Relaxed structures from a DFT study of interstitial Ge at the 30° Shockley partial in Si (Fd-3m)

They can include metastable forms and reference structures, such as a clean host or a free molecule. Learned potentials proposed many of the starting structures, and made any amorphous part.

The defect in the perfect supercell (GeSi576, charge +2), relaxed in r2SCAN:
577
Lattice="20.0042 -18.8602 0 20.0042 18.8602 0 0 0 15.3993" pbc="T T T"
Si 20.003 -16.503 0
Si 22.226 -15.721 0
Si 22.218 -13.365 0
Si 15.561 -13.349 0
Si 17.784 -12.569 0
Si 24.442 -12.587 0
Si 11.113 -10.212 0
Si 17.779 -10.213 0
Si 24.427 -10.232 0
Si 26.654 -9.468 0
Si 13.336 -9.428 0
Si 20.001 -9.43 0
Si 13.334 -7.071 0
Si 19.995 -7.073 0
Si 26.54 -7.12 -0.001
Si 8.892 -6.286 0
Si 15.556 -6.286 0
Si 22.216 -6.285 0
Si 28.76 -6.334 -0.001
Si 8.892 -3.929 0
Si 15.556 -3.93 0
Si 22.217 -3.929 0
Si 28.834 -3.886 0
Si 35.583 -3.924 0.001
Si 4.449 -3.144 0
Si 11.114 -3.145 0
Si 17.778 -3.144 0
Si 24.437 -3.137 0
Si 31.117 -3.002 -0.001
Si 4.447 -0.787 0
Si 11.113 -0.788 0
Si 17.78 -0.787 0
Si 24.442 -0.781 0
Si 37.791 -0.781 0
Si 31.118 -0.647 0
Si 0.006 0.001 0
Si 6.669 -0.003 0
Si 13.336 -0.004 0
Si 20.001 0 0
Si 26.662 0.009 0
Si 33.37 0.029 0
Si 6.666 2.354 0
Si 13.337 2.353 0
Si 20.004 2.357 0
Si 26.669 2.366 0
Si 33.348 2.384 0
Si 8.89 3.136 0
Si 15.559 3.137 0
Si 22.225 3.144 0
Si 28.89 3.153 0
Si 35.573 3.156 0
Si 8.887 5.493 0
Si 15.564 5.494 0
Si 22.229 5.501 0
Si 28.894 5.51 0
Si 11.113 6.266 0
Si 17.785 6.281 0
Si 24.45 6.288 0
Si 31.118 6.291 0
Si 11.114 8.624 0
Si 17.791 8.638 0
Si 24.452 8.645 0
Si 13.341 9.389 0
Si 20.012 9.428 0
Si 26.674 9.432 0
Si 13.396 11.745 -0.001
Si 20.013 11.784 0
Si 26.674 11.789 0
Si 15.599 12.582 0
Si 22.234 12.574 0
Si 22.231 14.93 0
Si 17.801 15.723 0
Si 18.896 -15.715 1.926
Si 18.89 -13.358 1.926
Si 25.555 -13.366 1.926
Si 14.448 -12.569 1.926
Si 21.113 -12.576 1.926
Si 14.446 -10.212 1.925
Si 21.107 -10.219 1.926
Si 27.769 -10.229 1.931
Si 10.003 -9.428 1.925
Si 16.669 -9.429 1.925
Si 23.33 -9.435 1.928
Si 10.002 -7.071 1.925
Si 16.666 -7.072 1.925
Si 23.311 -7.078 1.931
Si 12.224 -6.286 1.925
Si 18.887 -6.286 1.926
Si 25.527 -6.282 1.949
Si 5.559 -3.929 1.925
Si 12.224 -3.929 1.925
Si 18.888 -3.93 1.925
Si 25.541 -3.926 1.926
Si 7.781 -3.144 1.925
Si 14.446 -3.144 1.925
Si 21.109 -3.142 1.926
Si 34.49 -3.126 1.928
Si 1.114 -0.786 1.926
Si 7.78 -0.788 1.925
Si 14.447 -0.788 1.925
Si 21.111 -0.785 1.925
Si 27.774 -0.769 1.926
Si 34.459 -0.769 1.931
Si 3.337 -0.001 1.925
Si 10.002 -0.004 1.925
Si 16.669 -0.003 1.925
Si 23.332 0.003 1.926
Si 29.991 0.03 1.949
Si 36.685 0.008 1.926
Si 3.333 2.355 1.925
Si 10.002 2.353 1.925
Si 16.671 2.354 1.925
Si 23.336 2.36 1.925
Si 30.003 2.384 1.931
Si 36.677 2.365 1.926
Si 5.556 3.138 1.926
Si 12.225 3.135 1.926
Si 18.893 3.141 1.925
Si 25.557 3.148 1.926
Si 32.231 3.153 1.928
Si 12.227 5.492 1.927
Si 18.897 5.498 1.925
Si 25.561 5.505 1.925
Si 32.229 5.51 1.926
Si 7.776 6.273 1.926
Si 14.45 6.273 1.925
Si 21.118 6.285 1.925
Si 27.783 6.292 1.926
Si 14.463 8.631 1.931
Si 21.121 8.642 1.925
Si 27.785 8.648 1.925
Si 9.998 9.388 1.928
Si 16.682 9.422 1.926
Si 23.342 9.43 1.925
Si 16.688 11.778 1.931
Si 23.343 11.787 1.925
Si 18.907 12.574 1.925
Si 25.564 12.574 1.925
Si 18.902 14.931 1.927
Si 21.124 15.718 1.926
Si 29.976 -7.116 1.974
Si 32.293 -6.332 2.033
Si 32.26 -3.887 1.974
Si 27.759 -3.127 1.955
Si 8.892 -6.286 3.85
Si 8.891 -3.929 3.85
Si 11.114 -3.145 3.85
Si 17.779 -3.144 3.85
Si 11.113 -0.788 3.85
Si 17.78 -0.788 3.849
Si 13.336 -0.004 3.85
Si 20.004 2.356 3.85
Si 15.56 3.137 3.849
Si 22.229 5.501 3.85
Si 24.45 6.288 3.85
Si 24.453 8.645 3.85
Si 26.675 11.789 3.85
Si 22.234 12.574 3.85
Si 20.005 -16.501 3.851
Si 22.228 -15.718 3.85
Si 15.558 -13.355 3.851
Si 22.223 -13.362 3.851
Si 17.781 -12.572 3.851
Si 24.446 -12.579 3.851
Si 11.113 -10.212 3.85
Si 17.777 -10.216 3.85
Si 24.441 -10.222 3.852
Si 13.336 -9.428 3.85
Si 20 -9.431 3.851
Si 26.664 -9.439 3.856
Si 13.334 -7.071 3.85
Si 19.992 -7.075 3.852
Si 26.656 -7.083 3.856
Si 15.556 -6.286 3.85
Si 22.212 -6.286 3.857
Si 28.872 -6.278 3.88
Si 15.556 -3.93 3.85
Si 22.217 -3.929 3.851
Si 28.887 -3.924 3.863
Si 35.576 -3.926 3.862
Si 4.449 -3.143 3.85
Si 24.438 -3.139 3.855
Si 31.102 -3.126 3.88
Si 4.447 -0.787 3.85
Si 24.443 -0.782 3.85
Si 31.121 -0.768 3.856
Si 37.791 -0.782 3.852
Si 0.006 0.002 3.85
Si 6.669 -0.003 3.85
Si 20.001 0 3.85
Si 26.664 0.008 3.856
Si 33.345 0.01 3.856
Si 6.667 2.354 3.85
Si 13.337 2.353 3.85
Si 26.669 2.365 3.851
Si 33.342 2.367 3.852
Si 8.89 3.137 3.85
Si 22.225 3.144 3.85
Si 35.566 3.148 3.851
Si 28.889 3.157 3.857
Si 8.888 5.494 3.852
Si 15.564 5.494 3.851
Si 28.894 5.512 3.852
Si 11.113 6.273 3.851
Si 17.785 6.281 3.85
Si 31.118 6.292 3.851
Si 11.115 8.631 3.862
Si 17.791 8.638 3.852
Si 13.345 9.392 3.86
Si 20.011 9.428 3.85
Si 26.674 9.432 3.85
Si 20.014 11.785 3.851
Si 15.598 12.578 3.861
Si 22.232 14.93 3.851
Si 17.795 15.721 3.851
Si 13.403 11.74 3.951
Si 18.895 -15.715 5.775
Si 18.891 -13.358 5.775
Si 25.558 -13.364 5.775
Si 14.447 -12.57 5.775
Si 21.114 -12.575 5.775
Si 14.446 -10.213 5.775
Si 21.11 -10.218 5.775
Si 27.779 -10.224 5.778
Si 10.002 -9.428 5.775
Si 16.668 -9.429 5.775
Si 23.332 -9.433 5.776
Si 10.002 -7.071 5.775
Si 16.665 -7.072 5.776
Si 23.328 -7.076 5.776
Si 30.006 -7.084 5.784
Si 12.224 -6.286 5.775
Si 18.886 -6.286 5.777
Si 25.549 -6.286 5.779
Si 32.222 -6.282 5.798
Si 5.559 -3.929 5.775
Si 12.224 -3.929 5.775
Si 18.888 -3.93 5.775
Si 25.552 -3.929 5.776
Si 32.24 -3.926 5.784
Si 7.781 -3.144 5.775
Si 14.446 -3.145 5.775
Si 21.109 -3.142 5.776
Si 27.772 -3.136 5.784
Si 34.459 -3.135 5.78
Si 1.115 -0.785 5.775
Si 7.78 -0.788 5.775
Si 14.447 -0.788 5.775
Si 21.112 -0.785 5.775
Si 27.78 -0.779 5.776
Si 34.458 -0.779 5.778
Si 3.337 0 5.775
Si 10.002 -0.004 5.775
Si 16.669 -0.004 5.774
Si 23.333 0.003 5.776
Si 30.001 0.01 5.78
Si 36.68 0.005 5.776
Si 3.334 2.356 5.775
Si 10.002 2.353 5.775
Si 16.672 2.353 5.774
Si 23.336 2.36 5.775
Si 30.006 2.367 5.776
Si 36.676 2.362 5.776
Si 5.556 3.14 5.775
Si 12.224 3.136 5.775
Si 18.893 3.14 5.774
Si 25.557 3.147 5.776
Si 32.229 3.15 5.777
Si 12.227 5.493 5.777
Si 18.897 5.497 5.775
Si 25.561 5.504 5.775
Si 32.229 5.507 5.775
Si 7.776 6.279 5.776
Si 14.452 6.27 5.778
Si 21.118 6.285 5.774
Si 27.782 6.293 5.777
Si 14.461 8.625 5.787
Si 21.122 8.642 5.775
Si 27.784 8.649 5.776
Si 9.997 9.42 5.78
Si 16.68 9.424 5.777
Si 23.342 9.43 5.775
Si 16.693 11.781 5.787
Si 23.345 11.787 5.774
Si 18.911 12.574 5.778
Si 25.565 12.574 5.774
Si 18.901 14.931 5.777
Si 21.123 15.719 5.775
Si 20.005 -16.502 7.7
Si 22.228 -15.718 7.7
Si 15.558 -13.356 7.7
Si 22.224 -13.361 7.7
Si 17.781 -12.572 7.7
Si 24.447 -12.577 7.7
Si 11.113 -10.213 7.7
Si 17.778 -10.215 7.7
Si 24.444 -10.22 7.7
Si 13.335 -9.428 7.7
Si 20 -9.431 7.7
Si 26.666 -9.435 7.699
Si 13.333 -7.072 7.7
Si 19.997 -7.074 7.7
Si 26.665 -7.078 7.699
Si 8.892 -6.286 7.7
Si 15.555 -6.286 7.7
Si 22.219 -6.286 7.7
Si 28.885 -6.285 7.699
Si 8.891 -3.929 7.7
Si 15.556 -3.93 7.7
Si 22.22 -3.93 7.7
Si 28.893 -3.929 7.7
Si 35.573 -3.928 7.7
Si 4.449 -3.143 7.7
Si 11.114 -3.145 7.7
Si 17.778 -3.144 7.7
Si 24.441 -3.14 7.699
Si 31.112 -3.135 7.699
Si 4.447 -0.786 7.7
Si 11.113 -0.788 7.7
Si 17.78 -0.787 7.7
Si 24.445 -0.783 7.7
Si 31.12 -0.778 7.699
Si 37.791 -0.783 7.7
Si 0.005 0.002 7.7
Si 6.67 -0.002 7.7
Si 13.335 -0.004 7.7
Si 20.001 0 7.7
Si 26.666 0.006 7.699
Si 33.342 0.007 7.7
Si 6.667 2.354 7.7
Si 13.337 2.353 7.7
Si 20.004 2.356 7.7
Si 26.671 2.363 7.7
Si 33.342 2.364 7.7
Si 8.89 3.138 7.7
Si 15.561 3.133 7.7
Si 22.225 3.144 7.7
Si 28.892 3.15 7.7
Si 35.565 3.148 7.7
Si 8.889 5.494 7.7
Si 15.567 5.488 7.699
Si 22.229 5.501 7.7
Si 28.895 5.507 7.7
Si 11.112 6.277 7.7
Si 17.786 6.28 7.7
Si 24.45 6.288 7.7
Si 31.117 6.291 7.7
Si 11.115 8.634 7.7
Si 17.792 8.637 7.7
Si 24.452 8.645 7.7
Si 13.337 9.42 7.7
Si 20.012 9.427 7.7
Si 26.673 9.433 7.7
Si 13.351 11.777 7.699
Si 20.02 11.784 7.699
Si 26.674 11.79 7.7
Si 15.569 12.576 7.7
Si 22.239 12.574 7.7
Si 22.232 14.931 7.7
Si 17.79 15.72 7.7
Si 18.895 -15.715 9.624
Si 18.891 -13.358 9.624
Si 25.558 -13.364 9.624
Si 14.447 -12.57 9.624
Si 21.114 -12.575 9.624
Si 14.446 -10.214 9.624
Si 21.11 -10.218 9.624
Si 27.778 -10.224 9.621
Si 10.002 -9.428 9.624
Si 16.668 -9.429 9.624
Si 23.332 -9.433 9.623
Si 10.002 -7.071 9.625
Si 16.665 -7.073 9.624
Si 23.328 -7.076 9.623
Si 30.006 -7.084 9.614
Si 12.224 -6.286 9.625
Si 18.886 -6.286 9.623
Si 25.549 -6.286 9.618
Si 32.221 -6.282 9.599
Si 5.559 -3.929 9.625
Si 12.224 -3.929 9.625
Si 18.888 -3.93 9.624
Si 25.553 -3.929 9.623
Si 32.239 -3.926 9.614
Si 7.781 -3.144 9.625
Si 14.446 -3.144 9.625
Si 21.109 -3.142 9.623
Si 27.772 -3.136 9.615
Si 34.459 -3.135 9.62
Si 1.115 -0.785 9.624
Si 7.78 -0.788 9.625
Si 14.447 -0.788 9.625
Si 21.112 -0.785 9.624
Si 27.781 -0.779 9.623
Si 34.458 -0.779 9.621
Si 3.337 0 9.624
Si 10.002 -0.004 9.625
Si 16.669 -0.004 9.625
Si 23.333 0.003 9.623
Si 30.001 0.009 9.619
Si 36.68 0.005 9.623
Si 3.334 2.356 9.624
Si 10.002 2.353 9.624
Si 16.672 2.352 9.625
Si 23.336 2.36 9.624
Si 30.006 2.367 9.623
Si 36.676 2.362 9.624
Si 5.556 3.14 9.624
Si 12.225 3.136 9.624
Si 18.893 3.14 9.625
Si 25.557 3.147 9.623
Si 32.229 3.15 9.623
Si 12.227 5.492 9.622
Si 18.897 5.497 9.625
Si 25.561 5.504 9.624
Si 32.229 5.507 9.624
Si 7.776 6.279 9.623
Si 14.452 6.27 9.621
Si 21.118 6.285 9.625
Si 27.782 6.293 9.623
Si 14.462 8.625 9.612
Si 21.122 8.642 9.625
Si 27.784 8.649 9.624
Si 9.996 9.42 9.62
Si 16.68 9.423 9.623
Si 23.343 9.43 9.625
Si 16.693 11.781 9.612
Si 23.345 11.787 9.625
Si 18.911 12.574 9.621
Si 25.565 12.574 9.625
Si 18.902 14.931 9.622
Si 21.123 15.718 9.624
Si 13.404 11.74 11.446
Si 20.005 -16.501 11.549
Si 22.228 -15.718 11.549
Si 15.558 -13.355 11.549
Si 22.223 -13.361 11.549
Si 17.781 -12.572 11.549
Si 24.446 -12.579 11.548
Si 11.113 -10.212 11.549
Si 17.777 -10.216 11.549
Si 24.441 -10.222 11.547
Si 13.336 -9.428 11.549
Si 20 -9.431 11.548
Si 26.664 -9.438 11.543
Si 13.334 -7.071 11.549
Si 19.992 -7.074 11.547
Si 26.655 -7.082 11.542
Si 15.556 -6.286 11.549
Si 22.212 -6.286 11.542
Si 28.872 -6.278 11.519
Si 8.891 -3.929 11.55
Si 15.556 -3.93 11.55
Si 22.218 -3.929 11.548
Si 28.886 -3.923 11.538
Si 35.576 -3.926 11.537
Si 4.449 -3.143 11.55
Si 11.114 -3.145 11.55
Si 17.779 -3.144 11.549
Si 24.439 -3.139 11.543
Si 31.101 -3.126 11.519
Si 4.447 -0.787 11.549
Si 11.113 -0.788 11.549
Si 17.78 -0.788 11.55
Si 24.443 -0.782 11.548
Si 31.121 -0.767 11.543
Si 37.791 -0.782 11.547
Si 0.006 0.002 11.549
Si 6.669 -0.003 11.549
Si 13.336 -0.004 11.55
Si 20.001 0 11.549
Si 26.664 0.008 11.543
Si 33.345 0.01 11.543
Si 6.667 2.354 11.549
Si 13.337 2.353 11.549
Si 20.004 2.356 11.549
Si 26.669 2.365 11.549
Si 33.342 2.367 11.547
Si 8.89 3.137 11.549
Si 15.56 3.137 11.549
Si 22.225 3.144 11.549
Si 35.566 3.148 11.548
Si 28.889 3.157 11.542
Si 8.888 5.494 11.547
Si 15.564 5.493 11.547
Si 22.229 5.501 11.549
Si 28.894 5.512 11.547
Si 11.113 6.273 11.548
Si 17.785 6.281 11.549
Si 24.45 6.288 11.549
Si 31.117 6.292 11.548
Si 11.115 8.63 11.537
Si 17.791 8.638 11.547
Si 24.453 8.645 11.55
Si 13.345 9.391 11.539
Si 20.011 9.428 11.549
Si 26.674 9.432 11.55
Si 20.014 11.785 11.547
Si 15.598 12.578 11.539
Si 22.234 12.574 11.55
Si 22.232 14.93 11.549
Si 17.795 15.721 11.548
Si 8.892 -6.286 11.55
Si 26.675 11.789 11.55
Si 29.976 -7.117 13.424
Si 25.526 -6.282 13.449
Si 32.294 -6.333 13.364
Si 32.261 -3.887 13.424
Si 27.759 -3.127 13.445
Si 29.991 0.03 13.45
Si 18.896 -15.715 13.474
Si 18.89 -13.358 13.474
Si 25.555 -13.366 13.473
Si 14.449 -12.569 13.474
Si 21.113 -12.576 13.473
Si 14.446 -10.212 13.474
Si 21.107 -10.219 13.473
Si 27.769 -10.229 13.468
Si 10.003 -9.428 13.475
Si 16.669 -9.429 13.474
Si 23.33 -9.435 13.471
Si 10.002 -7.071 13.475
Si 16.666 -7.072 13.474
Si 23.31 -7.078 13.468
Si 12.224 -6.286 13.475
Si 18.887 -6.286 13.474
Si 5.559 -3.929 13.475
Si 12.224 -3.929 13.475
Si 18.888 -3.93 13.474
Si 25.541 -3.926 13.473
Si 7.781 -3.144 13.475
Si 14.446 -3.144 13.475
Si 21.109 -3.142 13.473
Si 34.491 -3.127 13.472
Si 1.114 -0.785 13.474
Si 7.78 -0.788 13.474
Si 14.447 -0.788 13.475
Si 21.111 -0.785 13.474
Si 27.774 -0.768 13.473
Si 34.459 -0.769 13.468
Si 3.337 -0.001 13.474
Si 10.002 -0.004 13.475
Si 16.669 -0.003 13.474
Si 23.332 0.003 13.473
Si 36.685 0.007 13.473
Si 3.333 2.356 13.474
Si 10.002 2.353 13.474
Si 16.671 2.354 13.474
Si 23.336 2.36 13.474
Si 30.003 2.385 13.468
Si 36.677 2.365 13.473
Si 5.556 3.138 13.474
Si 12.225 3.135 13.474
Si 18.893 3.141 13.474
Si 25.557 3.148 13.473
Si 32.231 3.153 13.471
Si 12.227 5.492 13.472
Si 18.897 5.497 13.474
Si 25.561 5.504 13.474
Si 32.229 5.51 13.474
Si 7.776 6.274 13.473
Si 14.45 6.273 13.473
Si 21.118 6.285 13.474
Si 27.782 6.291 13.474
Si 14.462 8.631 13.468
Si 21.121 8.642 13.474
Si 27.784 8.648 13.475
Si 9.999 9.387 13.472
Si 16.682 9.422 13.474
Si 23.342 9.43 13.475
Si 16.688 11.778 13.468
Si 23.343 11.787 13.475
Si 18.907 12.574 13.473
Si 25.564 12.574 13.475
Si 18.902 14.931 13.472
Si 21.123 15.718 13.474
Ge 31.111 -5.497 15.397
